DFT results

Within r2SCAN, Ba3SrAg (space group P21/m) is found to have a volume of 54.0 Å3/atom. Within r2SCAN+rVV10, the 119Sn Mössbauer spectrum of SnN2I2 (space group C2/m) is found to have a Sn IS vs. CaSnO₃ or SnO₂ of 4.06 mm/s, a Sn quadrupole splitting of -0.04 mm/s, a main component Vzz of the EFG tensor at Sn of 0.51 ×10²¹ V/m² and a quadrupole asymmetry parameter for tin of 0.11.